Formula; Space group; System; Method; Shear modulus [GPa]; Young's modulus [GPa]
CoInO3; R3c; without spin polarization; DFT (PBE); 85; 217